Simulation summary

Q: What does PBEsol give for GaIr2Ca2Ge (P4mm, no. 99)?
A: The C33 is 95.13 GPa, the C44 is 34.68 GPa, the νH is 0.240, the longitudinal wave velocity of the polycrystalline aggregate is 4.072 km s⁻¹, the aggregate shear-wave velocity VS is 2.381 km s⁻¹ and the Debye characteristic temperature from elastic data is 288.6 K.

Q: What does PET-OMat-S (machine-learned potential) give for LaScGa2 (Fm-3m)?
A: The bulk modulus B is 62 GPa.